At the r²SCAN level, the (11-20) surface of NaSrP [P-62m] (remark: may be polar) shows a surface energy of 0.77 J/m2.